Crystal & System & Method & Remark & Result \\
\hline
Sc_Hf near the a-HfO$_{2}$/a-InGaZn$_{4}$O$_{7}$ interface & 0.7 Å into the amorphous HfO2 from interface 1, at a site bonded to 5 O, Fermi level at the VBM of amorphous InGaZn4O7, against hcp Sc and hcp Hf & DFT-HSE06 & one site in one model; a hybrid's energy for a metal is a doubtful reference; not checked against measurements & formation energy (charge +1) 0.26 eV; formation energy (charge 0) 1.88 eV; formation energy (charge -1) 3.31 eV \\
O atom adsorbed on Rh(211) at a C precoverage of 7.5 nm⁻² & 1.07 nm² cell & RPBE//rev-vdW-DF2 & the same calculation in rev-vdW-DF2 missed its lab check on clean surfaces; the surface itself rearranges; the search may have missed a lower arrangement of the layer; may include a further rebuilding of the surface & formation energy (against H2O(g) and H2(g)) 0.82 eV; change in adsorption energy from the clean surface (positive if weaker) 0.45 eV \\
interstitial O in amorphous In-Zn oxide (In:Zn = 5:1) & mean over sites, Fermi level at the conduction band minimum, against ½O2 & HSE06 (relaxed in HSE06) & a learned potential made the glass; not checked against measurements, and a related check on crystals missed & formation energy (charge -2) -0.33 eV \\
CCF2 adsorbed on Ir(100) & - & rev-vdW-DF2 & this method missed its lab check & formation energy (against CH4(g), HF(g) and H2(g)) 2.86 eV \\